HISS run on tetragonal Cu2Li2S4Ti(001) slab (I-42m), film 5.6 angstroms in thickness finished: electron affinity χ = 1.72 eV
GAM run on Pb2Cd2S3Te (Cm), (010) surface, 10.2 Å film finished: electron affinity χ = 3.63 eV
HISS run on hexagonal CdMgSe3Zn(10-10) slab (P63mc), film 10.8 angstroms in thickness finished: electron affinity χ = 3.72 eV
LDA run on orthorhombic Bi2Ca3HNa(100) slab (Immm), film 4.6 angstroms in thickness finished: electron affinity χ = 2.33 eV
mTASK run on orthorhombic Al2As4In3Sb(010) slab (Imm2), film 8.5 angstroms in thickness finished: electron affinity χ = 3.24 eV
vdW-DF run on LiInSi2O6 (C2/c), (001) surface, 5.1 Å film finished: electron affinity χ = 4.75 eV
PBEsol run on orthorhombic Al5AsP2Sb2(100) slab (Imm2), film 4.1 angstroms in thickness finished: electron affinity χ = 3.79 eV
TASK run on BiSBr (P21/m), sheet, 3 layers finished: electron affinity χ = 4.22 eV
HISS+SOC run on orthorhombic CaH4Pt(100) slab (Immm), film 3.9 angstroms in thickness finished: electron affinity χ = 3.02 eV
rVV10 run on rhombohedral AcBrFI (R3m), sheet, 2-layer stack (remark: doubtful) finished: electron affinity χ = 3.30 eV
HSE06 run on orthorhombic BiMoO4(010) slab (Pnc2), film 8.1 angstroms in thickness (remark: doubtful: this k-mesh is coarse for a metal) finished: electron affinity χ = 3.92 eV
LDA run on monoclinic F6FeY(100) slab (C2/m), film 5.2 angstroms in thickness finished: electron affinity χ = 7.34 eV